First-principles data

Task: estimate the DFT (r2SCAN) result for Zr on In's site in zinc-blende InP in F-43m (in its lowest form at each charge).
Answer: isotropic elastic dipole in charge state +1 with the Fermi level at the VBM (positive for lattice expansion) 1.6 eV

Task: estimate the hybrid DFT (HSE06) result for the vacancy-yttrium pair (v$_{F}$–Y$_{Ca}$) in cubic CaF$_{2}$ (minimum-energy configuration at every charge state) (remark: the supercell may bias an open shell's anisotropy; not checked against measurements).
Answer: isotropic elastic dipole in charge state +1 with the Fermi level at the VBM (positive for lattice expansion) 0.0 eV

Task: estimate the DFT-PBEsol result for Ti on Zr's site in rock-salt ZrN in Fm-3m (remark: not checked against measurements).
Answer: diagonal component of the isotropic elastic dipole tensor, P$_{11}$ = P$_{22}$ = P$_{33}$ (positive for lattice expansion) -7.3 eV

Task: estimate the DFT (r2SCAN) result for a gold substitutional on gallium in GaAs (minimum-energy configuration at every charge state).
Answer: isotropic elastic dipole in charge state -2 with the Fermi level at the VBM (positive for lattice expansion) 2.8 eV

Q: What does DFT-PBEsol give for the zinc interstitial in AlAs (most stable configuration on the diffusion path) (remark: a rival form or path lies close; not checked against measurements)?
A: The diagonal component of the isotropic elastic dipole tensor, P$_{11}$ = P$_{22}$ = P$_{33}$ (charge state 0, positive for lattice expansion) is 5.1 eV.

Q: What does hybrid DFT (HSE06) give for the sodium interstitial in GaSb (most stable configuration on the diffusion path) (remark: not checked against measurements)?
A: The isotropic elastic dipole in charge state +1 with the Fermi level at the VBM (positive for lattice expansion) is 5.9 eV.

Task: estimate the hybrid DFT (HSE06) result for the chlorine interstitial in zinc-blende ZnS in F$\bar{4}$3m (most stable configuration on the diffusion path) (remark: not checked against measurements).
Answer: isotropic elastic dipole in charge state -1 with the Fermi level at the VBM (positive for lattice expansion) 12.8 eV

Task: estimate the DFT (r2SCAN) result for Cu on B's site in cubic BAs in F-43m (in its lowest form at each charge) (remark: not checked against measurements).
Answer: isotropic elastic dipole in charge state -2 with the Fermi level at the VBM (positive for lattice expansion) 9.9 eV

Task: estimate the DFT-PBEsol result for substitutional zirconium in Au (remark: this method missed its lab check).
Answer: diagonal component of the isotropic elastic dipole tensor, P$_{11}$ = P$_{22}$ = P$_{33}$ (positive for lattice expansion) 3.9 eV

Task: estimate the hybrid DFT (HSE06) result for a bismuth substitutional on cadmium in CdTe (minimum-energy configuration at every charge state) (remark: not checked against measurements).
Answer: isotropic elastic dipole in charge state +1 with the Fermi level at the VBM (positive for lattice expansion) 5.8 eV

Q: What does DFT (r2SCAN) give for substitutional hafnium in Nb (remark: the same calculation in PBEsol missed its lab check)?
A: The diagonal component of the isotropic elastic dipole tensor, P$_{11}$ = P$_{22}$ = P$_{33}$ (positive for lattice expansion) is 4.1 eV.

Task: estimate the hybrid DFT (HSE06) result for substitutional palladium in cubic diamond (C) (minimum-energy configuration at every charge state).
Answer: isotropic elastic dipole in charge state -1 with the Fermi level at the VBM (positive for lattice expansion) 39.0 eV

Task: estimate the hybrid DFT (HSE06) result for a magnesium substitutional on boron in cubic BN (minimum-energy configuration at every charge state) (remark: not checked against measurements).
Answer: isotropic elastic dipole in charge state -1 with the Fermi level at the VBM (positive for lattice expansion) 25.6 eV